When the removal of one surface atom as NH3(g) on (0001)-oriented GaN with OH (θ = 0.75) and H2O (θ = 0.25) preadsorbed on separate top Ga atoms, plus HCl adsorbed at an areal density of 7.6 × 10¹⁴ cm⁻² (A = 1.05 nm² per surface cell) is calculated with RPBE//r²SCAN+rVV10 (remark: not checked against measurements; a rebuilt layer, which a real surface needn't reach; an upper bound; the polar slab has an unscreened field; the starting surface has a lower form), the minimum removal energy over the sites sampled, any ligands coming from the surface is 1.37 eV.

When 2H-WSe2 (space group P63/mmc) with P replacing 2.08% of the Se atoms (6.7×10²⁰ cm⁻³) (bulk layered host at its undoped r2SCAN+rVV10 lattice constants, regularly spaced neutral dopants, without spin-orbit effects) is calculated with TASK on r²SCAN+rVV10 geometries (remark: not checked against measurements), the doped-to-undoped band velocity ratio at the Fermi surface, corrected for supercell band folding is 0.95, the unfolded spectral weight at the Fermi wave vector kF is 75 %, the site-projected band weight on P (Fermi surface) is 6.1 % and the band weight on replaced host atom (undoped, at FS) is 0.5 %.

We ran B3LYP-D4/C-PCM on the third transition state in the aqueous cleavage of the Zr-O bond of Zr(OH)3-OZr(OH)3 (a cluster model of ZrO2) by H3PO4 (4 further explicit waters, etchant at 1 mol/L, a path on which the metal first binds the new group; at this point: Zr-O breaks) and found that its Zr–O(leaving group) distance is 3.064 Å and its imaginary-mode frequency νi (magnitude) is 63 1/cm.

When a Ga atom (bonded to 5 O at 1.84 to 2.19 Å) in amorphous In-Ga-Zn oxide (In:Ga:Zn = 3:2:1) (defect-free, quenched sample 6) is calculated with HSE06 on r²SCAN geometries (remark: such values missed their lab check; a learned potential made the glass), the ⁷¹Ga quadrupolar coupling constant C_Q is -24.9 MHz.

We ran r2SCAN on a substrate-free layer, 0.76 nm thick, parallel to the (111) plane of cobalt monosilicide [No. 198] (top surface Co-terminated (cut 0.71 Å above the next Si layer), bottom surface different, 12 atomic layers, ordered H coverage of 3 nm⁻² on top only, 300 K, I ∥ [10-1], atomic-sphere projected) (remark: magnetic here, unlike the bulk, perhaps spuriously; functionals differ widely on its moments; very sensitive to the Fermi level) and found that its ballistic conductance projected onto layer 6 from the top (Si), normalised to the total is 2.0 %, its ballistic conductance projected onto layer 7 from the top (Co), normalised to the total is 17.3 %, its ballistic conductance projected onto layer 8 from the top (Si), normalised to the total is 0.9 %, its ballistic conductance projected onto layer 9 from the top (Co), normalised to the total is 7.0 %, its ballistic conductance projected onto layer 10 from the top (Si), normalised to the total is 2.6 % and its ballistic conductance projected onto layer 11 from the top (Co), normalised to the total is 23.7 %.

We ran ωB97M-V//ωB97X-D3(BJ) on gas-phase electron-impact dissociation of the THF adduct YCl3(THF) into the ion pair YCl2(THF)⁺/Cl⁻ (thf: tetrahydrofuran) (remark: not checked against measurements) and found that its thermochemical threshold at 0 K is 7.34 eV.

We ran a mean-field microkinetic model on RPBE//rev-vdW-DF2 (worse than guessing on published processes) on the thermal ALD cycle Ru(Me-amd)2(CO)2 / purge / B2H6 / purge for Ru on Ru(10-11) (doses: 10 Pa for 2 s then 100 Pa for 10 s, with 5 s purges, Me-amd: N,N'-dimethylacetamidinate) (remark: this model missed its lab check; the precursor already loosens a ligand as it lands; the model has no sink for the precursor's carbon, so any that stays limits growth; no growth of Ru, with solid B favoured; that may be false, as this functional puts deposition too far uphill) and found that its net areal density of Ru atoms added per cycle at 200 °C is 0.00 atoms/nm², its net areal density of Ru atoms added per cycle at 300 °C is 0.00 atoms/nm² and its net areal density of Ru atoms added per cycle at 400 °C is 0.00 atoms/nm².

When wurtzite-structure GaN containing 8.33 at.% magnesium and 8.33 at.% hafnium relative to total cations (film orientation (0001), -2% biaxial strain, single quasi-random Ga40Mg4Hf4N48 supercell, lowest unconstrained path located for switching 48 formula units) is calculated with r2SCAN (remark: not checked against measurements), the polarisation switching barrier is 107.0 meV per formula unit.

When a defect pair of N in an interstitial position and a substitutional N impurity at the C site in 4H-silicon carbide (4H host, defect with charge +1 and Cs point-group symmetry) is calculated with HSE06 at r²SCAN's lattice, the N–C bond length at the defect is 1.380 Å and the mean separation of 2 neighboring silicon atoms from the defect's nitrogen atom closest to silicon is 1.846 Å.

We ran HSE06 on La on Zr's site next to Y on Hf's site in HfZrO4 [Pc] (an ordered alloy, in its lowest form at each charge) (remark: the pair may not be bound; not checked against measurements) and found that its defect level E(0/-2) − Ev, hydrostatic strain with ΔV/V₀ = -1.5% is 1.105 eV, its defect level E(0/-2) − Ev, hydrostatic strain with ΔV/V₀ = +1.5% is 1.085 eV, its defect level E(0/-2) − Ev, (001) biaxial strain of -2% is 1.160 eV, its defect level E(0/-2) − Ev, (001) biaxial strain of +2% is 1.031 eV, its (0/-2) charge transition level above the VBM at -1% strain under uniaxial stress along [100] is 1.074 eV and its (0/-2) charge transition level above the VBM at +1% strain under uniaxial stress along [100] is 1.109 eV.

We ran DD-PBE0 on HSE06 geometries on a substitutional Bi impurity at the Si site in beta-silicon nitride (charge 0, spin 1/2, about Cs symmetry, nucleus: Si with 4 N at 1.69 to 1.76 Å, 3.97 Å from the atom with the most spin) (remark: this charge is never the stable one; the isotropic part lacks core polarization) and found that its A_iso(²⁹Si) is 5.19 MHz and its anisotropic part b of the silicon-29 hyperfine interaction (where A∥ = a + 2b) is -0.88 MHz.

We ran RPBE//rev-vdW-DF2 on CH3CN(ads) on CoSi2(111) with Si termination and a precoverage of 16.1 Si/nm² (lateral cell area: 1.12 nm²) (remark: the same calculation in rev-vdW-DF2 missed its lab check on clean surfaces) and found that its adsorption energy (negative values indicate binding) is -0.24 eV and its coverage-induced change in adsorption energy from the clean surface (positive if weaker) is 0.16 eV.

We ran r²SCAN-D4/SMD//B3LYP-D4 on Ti–O bond cleavage by HCl in the titanium silicate cluster model TiF3-OSi(OH)3 in aqueous solution (with 3 extra waters treated explicitly, 1 mol L⁻¹ preassembled etchant, metal first coordinates the incoming group) (remark: this method missed its lab check; no saddle was found, so a constrained structure stands in for it; includes the metal's uptake of water; the metal may hold too few waters; forms with a further bridge, which can be much lower, were left out) and found that its TS3 free energy vs. free reactants (Ti-O bond rupture, 25 °C) is 5.4 kJ/mol.

We ran r²SCAN molecular dynamics on the N PKA in disilicon dinitride oxide (sinoite structure, c < b < a, PKA bonded to 3 Si, 200-atom supercell, 0 K, recoil along [-0.82 0.89 1], 38° from the direction to a bonded neighbor, impact parameter 1.0 Å with the O atom 2.5 Å ahead, single trajectory, PKA energy 20.6 eV) and found that its E_pot(t = 2.67 fs) − E_pot(perfect crystal) is 3.53 eV, its E_pot(t = 4.02 fs) − E_pot(perfect crystal) is 7.00 eV, its E_pot(t = 5.46 fs) − E_pot(perfect crystal) is 8.83 eV, its E_pot(t = 7.96 fs) − E_pot(perfect crystal) is 7.81 eV, its E_pot(t = 11.8 fs) − E_pot(perfect crystal) is 9.96 eV and its E_pot(t = 17.15 fs) − E_pot(perfect crystal) is 13.19 eV.

We ran TASK on r²SCAN geometries on orthorhombic Pmc2₁ MgZnO2 with Sb at 2.6×10²¹ cm⁻³ on 12.5% of Mg sites (ordered alloy, periodic neutral dopants, undoped r2SCAN lattice, site symmetry m, no SOC) (remark: not checked against measurements; the host is distorted throughout the cell; another form is close in energy, and other methods may prefer it) and found that its doping-induced energy shift of the lowest VBM sublevel, minority spin is -0.231 eV, its minority-spin spectral weight carried by the lowest level arising from the splitting of the valence band maximum (VBM) is 18 %, its ΔE_VBM (doped − undoped, 2nd-lowest sublevel, minority spin) is 0.041 eV and its spectral weight of the second-lowest VBM-derived level (minority spin) is 61 %.

We ran rev-vdW-DF2 on CH3N(CH3)CH2CHCH2 adsorbed on Al/Cu-terminated θ-CuAl2(101) (remark: this method missed its lab check) and found that its adsorption energy (negative values indicate binding) is -1.49 eV and its formation energy E_f with respect to gaseous CH4, NH3 and H2 is 3.86 eV.